{"formula": "rearranged amorphous Si3N4 with F and NH", "case": "one impact of a neutral 15 eV Ar atom, incident along the normal, aimed at a point 0.1 Å from the middle of the widest gap between the top atoms, trajectory axis 0.24 Å from H sitting 1.7 Å below the top and 0.37 Å from N sitting 2.5 Å below the top, slab temperature 0 K, depth below the host's uppermost atom (above it counts as negative)", "xc": "r2SCAN molecular dynamics", "remark": "the total energy wasn't well conserved; one trajectory, not a mean; a learned potential made the glass", "kinetic energy of the projectile (at 57.1 fs) [eV]": 1.43, "kinetic energy of the projectile (at 79.5 fs) [eV]": 2.18, "kinetic energy of the projectile (at 117.5 fs) [eV]": 1.24, "kinetic energy of the projectile (at 172.4 fs) [eV]": 1.36, "kinetic energy of the projectile (at 195 fs) [eV]": 1.59, "kinetic energy of the projectile (at 237.7 fs) [eV]": 1.69}
{"formula": "Co-decorated Σ9 (114)[1-10] symmetric tilt grain boundary in fcc Rh", "case": "substitutional (Rh replaced), solute loading 3.26 atoms per nm²", "xc": "DFT (PBEsol)", "magnetic moment of the Co solute [μB]": 1.69}
{"formula": "interstitial Ga in amorphous Ta50Si20N30", "case": "geometry-optimized from the largest cavities, site average", "xc": "RPBE on r2SCAN geometries", "remark": "not checked against measurements; a learned potential made the glass", "solution energy (against bulk Ga) [eV]": 0.92}
{"formula": "the reaction AlClI2* → AlI2* + Cl* on Al/Cu-terminated θ-CuAl2(101)", "xc": "r2SCAN+rVV10//rev-vdW-DF2", "remark": "this method puts whole depositions too far uphill", "reaction energy (each species adsorbed separately) [eV]": 0.08}
{"formula": "gaseous PMe2(SMe)", "case": "name: (methanethiolato)dimethylphosphine", "xc": "binary-encounter-Bethe (BEB) theory on G0W0 levels//ωB97X-D3(BJ)", "remark": "not checked against measurements", "total electron-impact ionization cross section at 10 eV [Å²]": 0.515, "total electron-impact ionization cross section at 12 eV [Å²]": 1.48, "total electron-impact ionization cross section at 15 eV [Å²]": 3.53, "total electron-impact ionization cross section at 20 eV [Å²]": 7.80, "total electron-impact ionization cross section at 30 eV [Å²]": 13.5, "total electron-impact ionization cross section at 50 eV [Å²]": 17.5}
{"formula": "second transition state in the aqueous cleavage of the Si-B bond of Si(OH)3-BH3⁻ (a cluster model of boron-doped silicon) by F⁻", "case": "3 further explicit waters, etchant at 1 mol/L, dissociative path; at this point: 3 H transfers", "xc": "ωB97M-V/SMD//B3LYP-D4", "remark": "continuum solvation is poor at so high a charge", "Si-B Wiberg bond order (bond to the leaving group)": 0.20, "intrinsic atomic orbital charge on the central Si [e]": 1.88, "intrinsic atomic orbital charge on the leaving B [e]": -0.34}
{"formula": "rhombohedral lanthanum aluminium oxide", "sg": "R-3c", "case": "Ca–vacancy defect pair (Ca_La–V_O), lowest-energy configuration for each charge state", "xc": "DD-r2SCAN", "remark": "not checked against measurements", "transition level above valence band (+1/0) [eV]": 4.27}
{"formula": "aqueous cleavage of the Si-B bond of SiF3-BH3⁻ (a cluster model of boron-doped silicon) by water", "case": "model with 3 extra explicit waters, reacting associatively in pure water", "xc": "DLPNO-CCSD(T)/CBS//B3LYP-D4 plus ωB97M-V/SMD solvation", "remark": "this method missed its lab check; the change with temperature is unreliable", "log10 of the Eyring rate per bond in s⁻¹ (80 °C, in pure water)": -10.3, "log10 of the Eyring rate per bond in s⁻¹ (160 °C, in pure water)": -7.6}
{"formula": "wolfram", "sg": "Im-3m", "case": "ordered alloy with Li on 1 of 16 W sites, charge-neutral W15Li cell with Pm-3m symmetry, uniaxial tensile loading along [100], all other stress components relaxed to zero", "xc": "r2SCAN meta-GGA", "volume change (at 15% tensile strain) [%]": 4.9, "volume change (at 17.5% tensile strain) [%]": 5.0}
{"formula": "monoclinic zirconium(IV) oxide", "case": "substitutional Pd on the Zr site (Pd_Zr), charge -1, spin 1/2, about C1 symmetry, nucleus: O with 1 Pd at 2.14 Å and 3 Zr at 2.16 to 2.27 Å, 2.14 Å from the atom with the most spin", "xc": "HSE06 hybrid DFT", "net p spin on the atom (in its PAW sphere) [electrons]": 0.011}
{"formula": "otherwise uncovered (110) surface of InAs", "case": "reaction Ga(C2H5)2* → GaC2H5* + H* + C2H4(g) (β-hydride elimination; the group's β H atom goes to a surface In atom that is bonded to its site) at two bonded surface atoms (In-H and As-Ga(C2H5)2), 1.57 nm² surface cell", "xc": "r2SCAN+rVV10", "length of the new H-In bond in the product [Å]": 1.73}
{"formula": "clean TiN(100)", "case": "F atom (bonded to C, and to Ti of the surface; one of 2 alike) of intact adsorbed CF2, adsorbate coverage of 0.86 per nm²", "xc": "RPBE ΔSCF on r2SCAN+rVV10 geometries", "remark": "not checked against measurements", "core-level F 1s binding-energy shift (relative to F bonded to C in gaseous CF2, after adding the adsorbate-free surface's work function) [eV]": -6.44}
{"formula": "fluorinated monoclinic HfO2(001), with 7.6 bridging F per nm²", "case": "N atom (bonded to 2 C and Si, and to Hf of the surface) of intact adsorbed SiMe2(NMe2)2, coverage 0.95 per nm²", "xc": "HSE06 ΔSCF on r2SCAN+rVV10 geometries", "remark": "not checked against measurements; one of several forms of this termination; the surface is metastable, as it has a lower form", "core-level N 1s binding-energy shift (relative to N bonded to 2 C and Si in gaseous SiMe2(NMe2)2) [eV]": 1.02}
{"formula": "single oxygen vacancy near the interface between (100)-oriented orthorhombic HfO2 and the amorphous SiO2 beneath it", "case": "1.9 Å into the amorphous SiO2 from interface 1, total charge +1, reaction: Si-H-Si → Si-Si + H on a nearby anion", "xc": "HSE06 hybrid DFT", "remark": "one path at one site in one model; not checked against measurements", "forward barrier [eV]": 1.61, "reverse barrier [eV]": 3.54, "reaction energy (final less initial state) [eV]": -1.94}
{"formula": "bond-breaking step Mo(CO)6* → Mo(CO)5* + CO* on the Mo/Si-terminated (110) slab of tetragonal MoSi2", "xc": "rev-vdW-DF2", "remark": "this method puts whole depositions too far uphill; a pose with a barely broken bond is lower", "reaction energy (each species adsorbed separately) [eV]": -2.52}
{"formula": "In-Zn-O in the amorphous phase (In:Zn at. ratio 1:1)", "case": "In atom (with a share of the trapped electrons; neighbours O at 2.14, 2.15 and 2.20 Å; nearest metal Zn at 2.71 Å; 1.45 Å from the defect) at an O vacancy (charge 0; the missing O was bonded to 1 In and 3 Zn; nearest metals In at 1.5 Å, Zn at 1.9 Å, Zn at 2.2 Å, Zn at 2.9 Å and Zn at 3.3 Å)", "xc": "LAK on r2SCAN geometries", "remark": "such values missed their lab check, which had only other elements; a learned potential made the glass", "quadrupole coupling C_Q of ¹¹⁵In [MHz]": -293, "field-gradient asymmetry η": 0.74}
{"formula": "alpha-quartz silicon(IV) oxide", "case": "Hf–Na defect pair (Hf_Si–Na_i), total magnetic moment 1 μB for q = 0 and 0 μB for q = -1", "xc": "r2SCAN meta-GGA", "remark": "one charge is never the lowest (negative U); such values missed their lab check", "relaxation energy (charge 0, from the geometry of charge -1) [eV]": 2.82}
{"formula": "rock salt lead monoselenide", "case": "Si in an interstitial position (Si_i)", "xc": "r2SCAN+rVV10", "distance from the Si atom to its nearest neighbour, Se (charge +4) [Å]": 2.28, "distance from the Si atom to its nearest neighbour, Se (charge +2) [Å]": 2.30}
{"formula": "Ti2AlC", "sg": "P63/mmc", "case": "MAX-phase structure, in shear on (0001) along [1-100], other stresses relaxed", "xc": "DFT (PBEsol)", "remark": "the same calculation in r2SCAN missed its lab check", "ideal shear strength (first peak of the true stress) [GPa]": 9.34}
{"formula": "hydroxylated α-Al2O3(0001), with 15.3 bridging OH per nm²", "case": "band of the O-H stretch of OH bonded to two Al (one mode per cell) at the reacting site after the step O-SiMe3* + TiCl4 → O-TiCl3* + SiMe3Cl (earlier: SiMe3(NMe2) binds at O-H and loses NMe2 as HNMe2), 1.4 nm² cell", "xc": "r2SCAN+rVV10", "remark": "such values missed their lab check in r2SCAN+rVV10; the product may have lower forms", "harmonic wavenumber [cm-1]": 3837, "anharmonic wavenumber (Morse estimate) [cm-1]": 3650, "harmonic wavenumber with D in place of H [cm-1]": 2794}
{"formula": "reaction of H2O2 with Ge(OGeH3)(OH)2–OGeH3 (model compound for GeO2) in water that cleaves the Ge–O linkage but not the reagent's O–O bond", "case": "extra explicit waters: 3, etchant: 1 M, mechanism: associative", "xc": "LC-ωPBE-D3(BJ)/SMD//B3LYP-D4", "remark": "this method missed its lab check", "Gibbs energy of the product complex relative to the separated reactants (25 °C) [kJ/mol]": 38.7}
{"formula": "bare Cu(100)", "case": "ordered monolayer of the phosphonic acid C6H2F5O3P (R-PO(OH)2 → RPO3H* + ½ H2, R = pentafluorophenyl), 3.94 molecules per nm², 2 per cell", "xc": "rev-vdW-DF2", "remark": "this kind of calculation missed its lab check; such changes were mostly too negative", "change in work function on coating [eV]": -0.07}
{"formula": "adsorbate-free rutile-type TiO2(110)", "case": "ordered monolayer of the phosphonic acid C12H11O3P (R-PO(OH)2 → RPO3H* + H*, R = biphenyl-4-yl, H* on a surface anion), 3.49 × 10¹⁴ molecules/cm², 2 per cell", "xc": "BEEF-vdW on rev-vdW-DF2 geometries", "remark": "not checked against measurements; sensitive to the slab's thickness; protons moved, so the layer isn't quite the equation's product", "reaction energy per molecule (from the uncoated surface and the gas, negative if favourable) [eV]": -2.23}
{"formula": "Ga-Zn-O in the amorphous phase (Ga:Zn at. ratio 2:1)", "case": "O atom (bonded to 2 Ga and 2 Zn; 3.65 Å from the defect) at interstitial H (charge -1; as H on metal; nearest metals Ga at 1.6 Å, Ga at 2.7 Å, Zn at 2.8 Å, Zn at 3.0 Å and Ga at 3.0 Å)", "xc": "LAK on r2SCAN geometries", "remark": "such values missed their lab check; a learned potential made the glass; usually not the lowest form at this charge; includes a lasting rearrangement of the glass; the sign means little, as η is near 1", "quadrupole coupling C_Q of ¹⁷O [MHz]": -3.24}
{"formula": "Ga-Zn-O in the amorphous phase (Ga:Zn at. ratio 1:1)", "case": "Zn atom (bonded to 4 O; 3.51 Å from the defect) at interstitial H (charge -1; as H on metal; nearest metals Zn at 1.7 Å, Zn at 1.7 Å, Ga at 3.1 Å, Ga at 3.2 Å and Ga at 3.4 Å)", "xc": "r2SCAN meta-GGA", "remark": "not checked against measurements; a learned potential made the glass; usually not the lowest form at this charge; without the cell's charged background, about 0.2 eV higher per unit of positive charge; with the core hole its sign may differ", "initial-state Zn 1s binding-energy shift (relative to its element's mean in the defect-free film) [eV]": 0.33, "initial-state Zn 1s binding-energy shift (relative to the same atom without the defect) [eV]": -0.16}
{"formula": "yttrium and vanadium co-doped o-HfO2 (Pbcn), dopant contents 9.38% Y and 9.38% V of cation sites", "case": "fully relaxed, single Hf26Y3V3O64 SQS", "xc": "DFT (PBEsol)", "remark": "not checked against measurements", "energy relative to the polar Pca21 phase [meV per formula unit]": 34.1}
{"formula": "reaction cyclo[C(CHCH)CHCHCHCH]* → CHCHCHCHCCHCH* on Ni/Si-terminated NiSi(010) (axes b < a < c)", "xc": "r2SCAN+rVV10//rev-vdW-DF2", "remark": "not checked against measurements", "reaction energy (each species adsorbed separately) [eV]": 0.15}
{"formula": "normal Si-O bond near the interface of HfO2/SiO2 on Si0.75Ge0.25(001) strained to the lattice constant of Si", "case": "1.7 Å into the amorphous SiO2 from interface 1, the upper (001) face of Si0.75Ge0.25 against SiO2, total charge 0, reaction: among the atoms of Si-O + H2, a step that breaks Hf-H and H-H and forms O-H and Si-H", "xc": "r2SCAN+rVV10", "remark": "one path at one site in one model; not checked against measurements", "energy of the initial state relative to the neutral site alone and H2 in the gas [eV]": -0.35, "energy of the final state relative to the neutral site alone and H2 in the gas [eV]": 1.66}
{"formula": "zinc monoxide", "case": "Ag–Mg defect pair (Ag_Zn–Mg_Zn), charge +1, spin 1, about C1 symmetry, nucleus: Mg with 4 O at 1.93 to 1.96 Å, part of the defect, 3.35 Å from the atom with the most spin", "xc": "HSE06 hybrid DFT", "remark": "the isotropic part lacks core polarization", "isotropic ²⁵Mg hyperfine coupling a [MHz]": 0.40, "axial ²⁵Mg hyperfine coupling b (A∥ = a + 2b) [MHz]": -0.09}
{"formula": "(La, Sc) co-substituted perovskite BaTiO3 (1 La on Ba sites and 1 Sc on Ti sites per 8 formula units)", "case": "one special quasirandom structure relaxed to zero stress, space group R3m, pseudocubic a ≤ b ≤ c", "xc": "r2SCAN+rVV10", "remark": "not checked against measurements; the cell is polar, so this may be a frozen ferroelectric's response; includes local shifts around the defects", "ionic polarization from formal charges [μC/cm²]": 20.7}
{"formula": "gaseous PtCl2(cod)", "case": "name: dichloro(1,5-cyclooctadiene)platinum", "xc": "ωB97M-V without VV10//ωB97X-D3(BJ)", "dipole moment [D]": 8.71}
{"formula": "4H-carborundum", "sg": "P63mc", "case": "substitutional S on the C site paired with substitutional vanadium on the Si site, lowest-energy configuration for each charge state", "xc": "DD-r2SCAN", "remark": "not checked against measurements", "relaxation volume (charge +2, Fermi level at the valence band top) [Å³]": 11.5, "relaxation volume (charge +2, Fermi level at the conduction band bottom) [Å³]": 12.4, "slope of the formation energy with tensile biaxial strain in the (001) plane (charge +2, Fermi level at the valence band top) [meV/%]": -495, "slope of the formation energy with tensile strain under uniaxial stress along [100] (charge +2, Fermi level at the valence band top, minimum over orientations) [meV/%]": -199, "slope of the formation energy with tensile strain under uniaxial stress along [100] (charge +2, Fermi level at the valence band top, maximum over orientations) [meV/%]": -195}